First-principles data

| Compound | Space group | System | Method | Remark | Result |
|---|---|---|---|---|---|
| gamma-Nb₄N₃ | - | scandium substituting for niobium (4-fold site), 1 in 20 | N12 | - | near-Fermi-level density of states (DOS, window half-width ≈ 0.4 eV) 0.448 states/eV per atom |
| Tl₃AsSe₂S | Cm | - | r²SCAN | - | atomic volume 29.4 A^3/atom |
| (101) MgY₃Ir₂ surface | P4/mmm | 9.9 Å film | HSE | doubtful: it includes the strain energy of another functional's geometry | surface energy 1.46 J/m^2 |
| (010) PbSnSTe surface | P2₁/m | 8.6 Å film | GGA-PBEsol | doubtful: this method may have relaxed the cell to another structure than the given one | conduction band minimum below the vacuum level 3.73 eV |